DFT results

According to DFT-PBEsol, a slab cut parallel to the (110) plane of CrRuIrGa (thickness ≈ 10 Å) (remark: not the ground state) has a magnetization M of 0.5 μ_B/atom.